{"formula": "Cs2SnW3O12", "sg": "C2", "xc": "r2SCAN meta-GGA", "tungsten 5d occupation number per atom": 3.1, "mean energy of the filled tungsten 5d states measured from the valence band edge [eV]": -4.01, "oxygen 2p occupation number per atom": 4.9, "mean energy of the filled oxygen 2p states measured from the valence band edge [eV]": -2.16}
{"formula": "CuMg6Ni", "sg": "No. 38", "xc": "r2SCAN meta-GGA", "nickel 3d occupation number per atom": 9.1, "occupied Ni 3d band center relative to the Fermi level [eV]": -1.33, "copper 3d occupation number per atom": 9.9, "occupied Cu 3d band center relative to the Fermi level [eV]": -3.09}
{"formula": "Au5Ba2Ga", "sg": "No. 107", "xc": "r2SCAN meta-GGA", "gallium 4p occupation number per atom": 2.6, "occupied Ga 4p band center relative to the Fermi level [eV]": -3.25}
{"formula": "GaNi14Zn", "sg": "No. 38", "xc": "r2SCAN meta-GGA", "nickel 3d occupation number per atom": 8.8, "occupied Ni 3d band center relative to the Fermi level [eV]": -2.22, "zinc 3d occupation number per atom": 9.9, "occupied Zn 3d band center relative to the Fermi level [eV]": -7.71, "gallium 4s occupation number per atom": 1.3, "occupied Ga 4s band center relative to the Fermi level [eV]": -8.01}